formula	space group	functional	heat of formation [eV per atom]
HfZr3C2	P6_3/mmc	r²SCAN	-0.71
Sr2RuIO6	R-3	r²SCAN	-1.80